Computed values

1. gas-phase reaction TaF3(OH)2 → TaF3(OH) + OH: ωB97M-V//PBE0-D3(BJ) (remark: not checked against measurements) bond dissociation enthalpy at 298 K 475.7 kJ/mol, Gibbs energy of reaction at 298 K and 1 bar 427 kJ/mol, Gibbs energy of reaction at 500 K and 1 bar 394 kJ/mol, Gibbs energy of reaction at 700 K and 1 bar 361 kJ/mol
2. α-quartz silicon dioxide, C_O-H_i complex, most stable geometry for each charge state: HSE06 hybrid DFT (remark: it may have changed its form; not checked against measurements) change in formation energy at +2% biaxial strain in the (001) plane (charge +1, Fermi level at the valence band top) -2 meV
3. CuCl* + * → Cu* + Cl* on Cu(111), with * a surface site: harmonic transition-state theory on r2SCAN+rVV10//rev-vdW-DF2 (remark: the same calculation in rev-vdW-DF2 missed its lab check on barriers; it probably has a faster way to split) log10 of the forward rate constant in s⁻¹ (200 °C) 10.4, log10 of the forward rate constant in s⁻¹ (300 °C) 10.8, log10 of the forward rate constant in s⁻¹ (400 °C) 11.0, log10 of the backward rate constant in s⁻¹ (300 °C, per site at unit coverages) 11.2, log10 of the reaction probability per collision from the gas (300 °C) 0.0
4. prereaction complex for the insertion PtCl2(CO)2(g) + SiCl2(g) → Pt(SiCl3)Cl(CO)2(g), singlet spin state: ωB97X-D3(BJ) entropy at 298 K and 1 bar relative to the separated reactants -159.0 J/(mol K), total Hirshfeld charge on the first reactant's atoms 0.24 e
5. hydroxylated monoclinic ZrO2(-111) with 4.5 bridging OH nm⁻², HfCl4 adsorbed on a full inhibitor layer of butanethiol (bound by BuSH + OH* → C4H9S* + H2O; 3.0 per nm²), surface cell area 1.33 nm²: optB88-vdW//r2SCAN+rVV10 (remark: not checked against measurements) molecular adsorption energy (negative if bound) -2.37 eV
6. iodine transfer from adsorbed Ta(NH3)I3 to the N-terminated ε-TaN(10-11) surface to form adsorbed Ta(NH3)I2: rev-vdW-DF2 (remark: this method puts whole depositions too far uphill) reaction energy (each species adsorbed separately) -0.68 eV
7. Σ53 (950)[001] symmetric tilt grain boundary in bcc Mo: RPBE (remark: the same calculation in r2SCAN missed its lab check) grain boundary energy 1.992 J/m²
8. diamond cubic silicon (Fd-3m, cubic), B_Si-N_Si complex, charge -1, spin 1/2, about C3v symmetry, nucleus: B with 3 Si at 2.01 Å, part of the defect and with the most spin: HSE06 hybrid DFT (remark: sensitive to the k-mesh) quadrupole coupling eQVzz/h of ¹¹B 2.53 MHz, field-gradient asymmetry η 0.00, net spin on the atom (in its Voronoi cell) 0.423 electrons, net s spin on the atom (in its PAW sphere) 0.015 electrons, net p spin on the atom (in its PAW sphere) 0.168 electrons
9. HexSH adsorbed on Si0.5Ge0.5(100)-(2×1), with one H on each dimer atom, non-dissociative adsorption, θ = 0.82 nm⁻²: r2SCAN+rVV10 (remark: one random arrangement of the alloy) deformation energy of the surface 0.01 eV, deformation energy of the adsorbate 0.01 eV, interaction energy of the deformed adsorbate and surface -0.52 eV, nonlocal dispersion term of the adsorption energy -0.40 eV
10. gas-phase reaction Zr(NMe2)3(NiPr2) → ZrH(NMe2)3 + iPrN=CMe2: transition-state theory on r2SCAN-D4//PBE0-D3(BJ) (remark: not checked against measurements; the saddle lies below the separated products) log10 of the high-pressure rate constant in s⁻¹ (200 °C) -3.9, log10 of the high-pressure rate constant in s⁻¹ (300 °C) -0.9, log10 of the high-pressure rate constant in s⁻¹ (400 °C) 1.2
11. amorphous multicomponent oxide with In, Ga and Zn cations in a mole ratio of 1:3:6, Zn atom (neighbours O at 1.92, 1.93 and 1.99 Å; H at 1.73 Å; nearest metal Zn at 2.88 Å; 1.73 Å from the defect) at interstitial H (charge 0; as H on metal; nearest metals Zn at 1.7 Å, Zn at 1.7 Å, Zn at 2.8 Å, Zn at 3.0 Å and Zn at 3.1 Å): LAK on r2SCAN geometries (remark: a learned potential made the glass; the structure isn't a minimum in HSE06; the isotropic part lacks core polarization; this form is never the stable one in HSE06) isotropic ⁶⁷Zn hyperfine coupling -23.3 MHz, principal ⁶⁷Zn hyperfine value (smallest in size) -12.7 MHz, principal ⁶⁷Zn hyperfine value (middle in size) -26.8 MHz, principal ⁶⁷Zn hyperfine value (largest in size) -30.4 MHz
12. Ru(dmbd)(CO)2* on a-Al2O3 (7.2 OH per nm²), formed via Ru(dmbd)(CO)3 → Ru(dmbd)(CO)2* + CO, reaction Ru(dmbd)(CO)2* + H2 → RuH(CO)2(dmbd·H)*, 10 Pa gas pressure, 1.11 nm² cell: transition-state theory on optB88-vdW//r2SCAN+rVV10 (remark: not checked against measurements; a higher saddle may lie on the way; an unconfirmed saddle; from a constrained structure, not a true saddle; one patch of a glass that a learned potential made; the slab has a lower form) log10 of the rate constant of the reaction from the adsorbed state in s⁻¹ (250 °C) 0.0
13. Al(CH3CH(CH2)CH3)I2* → AlI2* + CH3CH(CH2)CH3* on the Al-terminated Al3Ti(110) surface: rev-vdW-DF2 (remark: this method puts whole depositions too far uphill; an adsorbate has partly split) reaction energy (each species adsorbed separately) 0.23 eV
14. otherwise clean GaAs(001)-c(4×4)β, reaction Cl* → Cl(g) (desorption of a radical) at a surface As atom, a neighbouring As bears nothing, the dimer is the middle one of its block, 1.28 nm² cell: r2SCAN+rVV10 (remark: the surface rearranged as it relaxed) length of the As-Cl bond before it breaks 2.23 Å
15. gaseous TMDSO, name: 1,1,3,3-tetramethyldisiloxane: r2SCAN-D4//ωB97X-D3(BJ) (remark: this method's mean absolute error is over its lab check's limit) vertical ionization energy 9.39 eV
16. amorphous TiO2 with 4.1 OH per nm², carrying the product of O-H* + MoO2Cl2 → O-MoO2Cl* + HCl, H2 adsorbed, 1.46 nm² cell, gas at 10 Pa: transition-state theory on rev-vdW-DF2//r2SCAN+rVV10 (remark: not checked against measurements; one patch of a glass that a learned potential made; the precursor's own reaction is doubtful) log10 of the equilibrium fractional coverage by the intact molecule, ignoring reactions (250 °C) -7.2
17. transition state in the aqueous cleavage of the Si-C bond of Si(CH3)3-CH3 (a cluster model of a low-k organosilicate) by HF2⁻, 3 further explicit waters, etchant at 1 mol/L, direct path with no adduct; at this point: Si-F forms, Si-C breaks and H transfer: B3LYP-D4/C-PCM Si-C distance (bond to the leaving group) 2.239 Å, magnitude of the imaginary frequency 866 cm-1, Si-F distance (forming bond) 1.956 Å, angle between the forming bond and the bond to the leaving group 179 degrees
18. TiAlN2 (I41/amd), Au on N's site, an ordered alloy: RPBE on r2SCAN geometries (remark: not checked against measurements) solution energy (against bulk Au and N2) 8.77 eV
19. boron nitride (BN) (F-43m, cubic), V_N, charge 0, spin 1/2, about D2d symmetry, nucleus: B with 4 N at 1.56 Å, 2.48 Å from the atom with the most spin, mean of 4 alike: r2SCAN on HSE06 geometries (remark: in a test radical the isotropic part was over 25% off the all-electron value) isotropic ¹¹B hyperfine coupling a 8.38 MHz, axial ¹¹B hyperfine coupling b (A∥ = a + 2b) 0.87 MHz
20. Rh adatom on Rh(111), ε_biax = −3%: transition-state theory on r2SCAN+rVV10 with PBEsol's prefactor (remark: not checked against measurements; the program warned about an electronic state; the slab's magnetism may be an artefact) rate per path of hopping in the easiest direction (25 °C) 1.2e+10 s⁻¹, rate per path of hopping in the easiest direction (100 °C) 3.4e+10 s⁻¹
21. neutral S atom interacting with a neutral Xe atom in vacuum, zero of energy at infinitely separated atoms, lowest electronic state obtained: scalar-relativistic ωB97M-V (remark: not checked against measurements) interaction energy (0.25 Å apart) 9002.4 eV, interaction energy (0.3 Å apart) 6003.0 eV, interaction energy (0.35 Å apart) 4068.1 eV, interaction energy (0.4 Å apart) 2855.1 eV, interaction energy (0.45 Å apart) 2077.5 eV, interaction energy (0.5 Å apart) 1561.5 eV
22. reaction AlH3(N(CH3)3)* → AlH2(N(CH3)3)* + H* on Al-terminated θ-CuAl2(001): rev-vdW-DF2 (remark: this method missed its lab check) activation barrier from the adsorbed reactant 0.65 eV, energy of the transition state relative to the gas-phase reactant -1.10 eV
23. surface-bound MoCl3 on silicon-terminated tetragonal MoSi2(112): rev-vdW-DF2 (remark: this method missed its lab check; some starts fell apart, so it may be short-lived) adsorption energy (negative if bound) -4.87 eV, formation energy (against Mo(s), HCl(g) and H2(g)) -3.78 eV
24. low-density non-crystalline InGaZnO4 (mass density 5.53 g/cm³), In atom (bonded to 5 O at 2.04 to 2.30 Å), sample 1, generated by quenching, no defect introduced: HSE06 on r2SCAN geometries (remark: such values missed their lab check, which had only other elements; a learned potential made the glass) quadrupole coupling C_Q of ¹¹⁵In -299 MHz
25. interstitial F at the coincidence interface of Al3Sc(111) with Ti(0001), one solute atom per 0.87 nm², matched at 1:4 surface cells, rotated by 0°, Ti strained by -1.6% and -1.6%: RPBE (remark: the same calculation in r2SCAN missed its lab check; an idealized interface, with no sites tried inside the Ti; the conductor would break within itself first) Rice-Wang change in the work of separation per solute atom (negative if embrittling) (solute on the Ti fracture surface) -2.31 eV
26. hexagonal BaZrSe3 (P63/mmc), r2SCAN structure: r2SCAN with spin–orbit coupling + Boltzmann transport with a constant relaxation time (remark: the same calculation in r2SCAN missed its lab check on Hall coefficients for a constant mean free path; without dispersion, so weakly bound layers or chains may lie too far apart; its Fermi surface is small, so slight doping could change this greatly; it has a gap, or nearly one, in some functional, so may be no metal; the mean Hall coefficient's sign depends on the scattering that is assumed; may not be converged) ordinary weak-field Hall coefficient at 295 K (negative if electron-like) (field along a) -2510 ×10⁻¹⁰ m³/C, ordinary weak-field Hall coefficient at 295 K (negative if electron-like) (field along c) -5.73 ×10⁻¹⁰ m³/C, ordinary weak-field Hall coefficient at 295 K (negative if electron-like) (averaged over directions) -1680 ×10⁻¹⁰ m³/C
27. H adsorbed on clean Al(100), coverage 18.9 nm⁻², removal of one surface atom as AlH3(g), 1.27 nm² supercell: r2SCAN+rVV10 (remark: not checked against measurements; an upper bound) removal energy (at the easiest site found, with any ligands taken from the surface) 1.97 eV
28. ScAu (Pm-3m, cubic), r2SCAN-relaxed structure: LAK + Boltzmann transport with a constant mean free path (remark: the same calculation in r2SCAN missed its lab check; the lattice has imaginary phonons at 295 K in one or more functionals) ordinary weak-field Hall coefficient at 295 K (negative if electron-like) 0.574 ×10⁻¹⁰ m³/C
29. aqueous cleavage of the Si-Si bond of Si(OSiH3)2(SiH3)-SiH3 (a cluster model of silicon under its native oxide) by water, in neat water with 3 additional explicit waters, direct route without adduct formation: PBE0-D3(BJ)/SMD//B3LYP-D4 (remark: this method missed its lab check; the change with temperature is unreliable) log10 of the Eyring rate per bond in s⁻¹ (80 °C, in pure water) -1.8, log10 of the Eyring rate per bond in s⁻¹ (160 °C, in pure water) -0.6
30. beta-Si3N4 (P63/m), Ge on Si's site next to interstitial O, charge 0, atom: N with 1 O at 1.51 Å, 2 Si at 1.77 to 1.83 Å and 1 Ge at 1.88 Å, 1.5 Å from the defect: r2SCAN ΔSCF (remark: such values missed their lab check) core-level N 1s binding-energy shift (relative to the same site in the perfect crystal) 2.33 eV, core-level N 1s binding-energy shift (relative to the mean over N's sites in the perfect crystal) 2.44 eV, initial-state part of the N 1s shift (relative to the same site in the perfect crystal) 2.60 eV, final-state (screening) part of the N 1s shift (relative to the same site in the perfect crystal) -0.27 eV
31. nickel monoaluminide (NiAl) (Pm-3m, cubic), [1-10] step on the (110) surface, single-height unreconstructed steps separated by 5.7 Å terraces on (2 2 -1), edge termination ranked second in stability by PBEsol at the centre of the chemical potential window, lowest coordination number 7 on Ni, 0.5 Al atoms missing per period with respect to bulk and terraces: DFT (PBEsol) (remark: the same calculation in r2SCAN+rVV10 missed its lab check) step formation energy per period (chemical potentials midway between the pure elements' limits) 937 meV, step formation energy per length (chemical potentials midway between the pure elements' limits) 231.4 meV/Å, step formation energy per period (Ni-rich, at pure Ni's chemical potential) 597 meV, step formation energy per period (Al-rich, at pure Al's chemical potential) 1276 meV
32. freestanding (011)-oriented Hf0.5Zr0.5O2 thin film 8 cation layers thick, cut from the ferroelectric orthorhombic Pca2_1 phase, polar axis c, Hf and Zr in alternate planes, at +1.5% biaxial strain, with 1 × (OH⁻ added on the positive face and H⁺ added on the negative face) per 39 Å² cell: HSE06 on r2SCAN+rVV10 geometries (remark: not checked against measurements; sensitive to the arrangement of H; the k-mesh can miss a band edge) ionisation energy (polarization's positive face) 7.62 eV, ionisation energy (polarization's negative face) 5.98 eV, electron affinity (polarization's positive face) 3.02 eV, electron affinity (polarization's negative face) 1.39 eV, calculated band gap (counting any surface states) 4.6 eV